{"formula": "Mg4Si3GeN8", "sg": "P1", "xc": "r²SCAN", "average distance d_avg from Ge to the 4 nearest atoms [Å]": 1.854}
{"formula": "ordered Sn0.5Si0.125Ge0.375", "sg": "Cm", "xc": "r²SCAN", "average distance d_avg from Ge to the 4 nearest atoms [Å]": 2.598, "average distance d_avg from Si to the 4 nearest atoms [Å]": 2.571}
{"formula": "SiGe2P3", "sg": "P-1", "xc": "r²SCAN+D3(BJ)", "average distance d_avg from Ge to the 4 nearest atoms [Å]": 2.355}
{"formula": "Si5Ge", "sg": "P21", "xc": "r²SCAN", "average distance d_avg from Ge to the 4 nearest atoms [Å]": 2.415, "average distance d_avg from Si to the 4 nearest atoms [Å]": 2.390}